First-principles data

Within r2SCAN+rVV10, the band of the Ru-C stretch of CH bonded to two C and Ru (one mode per cell) at the reacting site before the step O-Ru(C5H5)* + H2O → O-Ru(OH)* + CpH (earlier: RuCp2 binds at O-H and loses Cp as CpH) on SiO₂(101) (α-cristobalite, 4.9 single silanols/nm²) (1.6 nm² cell) (remark: less sure, as it couples to atoms that were held) is found to have a share of the named motion in the band of 69 %.